- cyclo[C(C(C)(CH3))CHCHC(CO)CHCH]* → cyclo[C(C(C)(CH2))CHCHC(CO)CHCH]* + H* on Ru(10-11): r2SCAN+rVV10//rev-vdW-DF2 (remark: not checked against measurements) reaction energy E_rxn, non-interacting separate adsorbates -0.49 eV